First-principles data

formula & system & theory & remark & average length of the bonds undergoing the stretching vibration [Å] & axial component of the bond's Cartesian interatomic force constant [eV/Å²] \\
\hline
OH-terminated amorphous SiO$_{2}$ (4.1 OH nm⁻²) & band of the antisymmetric C-H stretch of CH2 bonded to C and O (mixed with the antisymmetric C-H stretch of CH3 bonded to C; one mode per cell) at the reacting site after the step O-H* + SiMe3(OEt) → O-SiMe2(OEt)* + CH4, 1.5 nm² supercell & r2SCAN+rVV10 & one small patch, and a learned potential made the glass; the product may have lower forms & 1.093 & 29.8 \\